{"compound": "LiDyP4O12", "space_group": "C2/c", "system": "(20-1) surface, ending in O over O and P", "method": "r2SCAN", "surface formation energy [J/m²]": 0.84}
{"compound": "Co3IrSe4Th8", "space_group": "No. 166", "method": "r2SCAN+rVV10", "cell volume per atom [Å^3/atom]": 25.6}
{"compound": "zinc-blende BN", "system": "vacancy-assisted diffusion of substitutional Fe on B sites, -3 charge state, unpaired electrons: 1", "method": "HSE06", "migration energy (E_m) for three-dimensional transport [eV]": 4.52, "highest solute-jump saddle-point energy E_sp [eV]": 1.78}
{"compound": "K3Ge(OH)S3·H2O", "space_group": "P-1", "system": "F on S's site, site 2i at 0.16 0.89 0.74", "method": "r2SCAN with HSE06 band edges", "(−1/+1) thermodynamic transition level above the valence band edge [eV]": 2.54, "(−1/+1) thermodynamic transition level below the conduction band edge [eV]": 1.73}